Calculated properties

MgInVO$_4$ in P4$_1$22, at 600 K by r²SCAN+U => κ$_L$ 8.0 W/m-K, phonon thermal conductivity of the isotopically pure crystal 8.0 W/m-K, phonon thermal conductivity κ$_{ph}$ in grains of size 100 nm 5.2 W/m-K, thermal diffusivity of the lattice 2.4 mm²/s, C$_V$ per unit volume 3.33 MJ/(m³ K), heat-capacity-weighted phonon–phonon linewidth in per cent of frequency 2.8